Task: estimate the r2SCAN result for intermetallic Fe₂Sn₁₃ (P1̄).
Answer: largest magnetic moment from the spin density integrated over an atomic sphere 1.86 Bohr magnetons

Q: What does r2SCAN give for lanthanum manganese arsenide (LaMn₂As₂) (I4/mmm)?
A: The largest magnetic moment from the spin density integrated over an atomic sphere is 3.77 Bohr magnetons.

Task: estimate the r2SCAN+U result for K₃Cu₂HP₄O₁₄ (P1̄).
Answer: largest magnetic moment from the spin density integrated over an atomic sphere 0.76 Bohr magnetons

Task: estimate the r2SCAN result for intermetallic LaCoNi (Imma).
Answer: largest magnetic moment from the spin density integrated over an atomic sphere 1.51 Bohr magnetons and energy of the lowest competing magnetic order relative to the lowest altermagnetic order -252 meV per magnetic atom

Q: What does r2SCAN give for PuRh2Si2 (I4/mmm)?
A: The largest magnetic moment from the spin density integrated over an atomic sphere is 4.89 Bohr magnetons.

Task: estimate the r2SCAN+rVV10 result for calcium manganese indium selenide (CaMnIn₄Se₈) (R3m).
Answer: largest magnetic moment from the spin density integrated over an atomic sphere 4.36 Bohr magnetons

Q: What does r2SCAN give for intermetallic Co₆ZnIn₅ (Cmmm)?
A: The largest magnetic moment from the spin density integrated over an atomic sphere is 1.45 Bohr magnetons and the energy of the lowest competing magnetic order relative to the lowest altermagnetic order is -54 meV per magnetic atom.

Task: estimate the r2SCAN+U result for SrLaMnTiO6 (P1).
Answer: largest magnetic moment from the spin density integrated over an atomic sphere 3.31 Bohr magnetons

Q: What does r2SCAN+rVV10 give for francium rhenium iodide (Fr₂ReI₆) (Fm3̄m)?
A: The largest magnetic moment from the spin density integrated over an atomic sphere is 2.13 Bohr magnetons.

Task: estimate the r2SCAN+U result for bismuth iron oxide (BiFeO₄) (I4₁md).
Answer: largest magnetic moment from the spin density integrated over an atomic sphere 3.99 Bohr magnetons, mean spin-splitting energy over the uppermost 1 eV of the occupied bands 0.090 eV, avg. spin splitting (CBM to CBM + 1 eV) 0.016 eV and energy of the lowest competing magnetic order relative to the lowest altermagnetic order 15 meV per magnetic atom

Task: estimate the r2SCAN+U result for magnesium nickel palladium oxide (Mg₃Ni₃PdO₈) (R3̄m).
Answer: largest magnetic moment from the spin density integrated over an atomic sphere 1.71 Bohr magnetons

Q: What does r2SCAN+U+rVV10 give for Cs2CuBr4 (Pnma)?
A: The largest magnetic moment from the spin density integrated over an atomic sphere is 0.50 Bohr magnetons and the energy of the lowest competing magnetic order relative to the lowest altermagnetic order is -0.8 meV per magnetic atom.

Q: What does r2SCAN give for intermetallic U₂Ni₂Sn (P4/mbm)?
A: The largest magnetic moment from the spin density integrated over an atomic sphere is 2.00 Bohr magnetons and the energy of the lowest competing magnetic order relative to the lowest altermagnetic order is -5.4 meV per magnetic atom.

Task: estimate the r2SCAN+rVV10 result for rubidium gadolinium manganese telluride (RbGdMnTe₃) (Cmcm).
Answer: largest magnetic moment from the spin density integrated over an atomic sphere 7.03 Bohr magnetons and energy of the lowest competing magnetic order relative to the lowest altermagnetic order -10 meV per magnetic atom

Q: What does r2SCAN give for manganese titanium niobium selenide (MnTiNbSe₄) (P1)?
A: The largest magnetic moment from the spin density integrated over an atomic sphere is 4.27 Bohr magnetons.

Q: What does r2SCAN give for intermetallic Pu₂Pd₂In (P4/mbm)?
A: The largest magnetic moment from the spin density integrated over an atomic sphere is 4.90 Bohr magnetons and the energy of the lowest competing magnetic order relative to the lowest altermagnetic order is -36 meV per magnetic atom.